DFT results

Compound  Space group  Theory  E_f [eV/atom]
Li2AgAsS4  No. 82  r²SCAN+rVV10  -0.67
Ra2Ba2O(O2)3  No. 123  HSE  -1.93